LiWO3 (space group Pm-3m) was studied in PBE, where its formation enthalpy equals -2.1 eV/atom.

Na2ZnSnO4 (space group C2221) was studied in r²SCAN (remark: doubtful: it includes the strain energy of another functional's geometry), where its formation enthalpy equals -1.8 eV/atom.

Within PBE, tetragonal BAlN2 (space group No. 115) is found to have a formation enthalpy of -0.9 eV/atom.

vacancy-ordered double perovskite Cs2SnCl6 (space group Fm-3m) was studied in PET-OMat-S (machine-learned potential), where its formation enthalpy equals -1.7 eV/atom.